* amorphous Ta51Al26Ge23 oxide: r2SCAN+rVV10 (remark: a learned potential made the glass) specific heat capacity in the harmonic approximation at 500 K 0.447 J/(g K), specific heat capacity in the harmonic approximation at 600 K 0.466 J/(g K)